First-principles data

At the TPSS level, FeCoSb2PS in Pm, No. 6 (1/1 SL) shows a net spin moment of 0.13 Bohr magnetons per atom. At the PBEsol+U level, a sheet of NiClBr shows a net spin moment of 0.67 Bohr magnetons per atom. According to GGA-PBE, Co2AgZn intermetallic in C2/m, No. 12 has a net spin moment of 0.76 Bohr magnetons per atom. According to r2SCAN+rVV10, Fe2Co3Ni3 intermetallic in P-4m2, No. 115 has a net spin moment of 1.63 Bohr magnetons per atom. According to GGA-PBEsol, Mn2FePdNi4 intermetallic in P-4m2, No. 115 (1/1 SL) has a net spin moment of 1.48 Bohr magnetons per atom. At the r²SCAN level, a 2D form of VS2 (vanadium(IV) sulfide) shows a net spin moment of 0.33 Bohr magnetons per atom. According to GGA-PBEsol, HfZrCr2C2N2 in P3m1, No. 156 (1/1 SL) (remark: not the ground state) has a net spin moment of 0.42 Bohr magnetons per atom. According to BLYP, Ti4CoNiCu2 intermetallic in P4mm, No. 99 (1/1 SL) has a net spin moment of 0.12 Bohr magnetons per atom. According to GGA-PBE, awaruite (Ni3Fe) has a net spin moment of 1.19 Bohr magnetons per atom. As measured, it has a saturation moment per atom of 1.2 μB (Cu3Au type, 0 K, ordered state). At the GGA-PBE level, Fe2CoAg intermetallic in Pmmm, No. 47 shows a net spin moment of 1.75 Bohr magnetons per atom. According to GGA-PBEsol, a 2D form of CoCl2 (cobaltous chloride) (two monolayers in the same orientation, chlorine above chlorine) has a net spin moment of 1.00 Bohr magnetons per atom. At the GGA-PBE level, MnCoPt3Ni3 intermetallic in Pmm2, No. 25 (1/1 SL) shows a net spin moment of 1.06 Bohr magnetons per atom.